Q: What does RPBE give for GB diffusion of Ti in fcc Rh, Σ9 (221)[1-10] symmetric tilt boundary (remark: the same calculation in r2SCAN missed its lab check)?
A: The substitutional titanium energy relative to the most stable titanium state there is 0.00 eV, the energy of the Ti_Rh–V_Rh pair relative to the most stable Ti state there is 1.25 eV and the ΔE of the Ti interstitial or interstitialcy vs. the most stable Ti configuration there is 1.69 eV.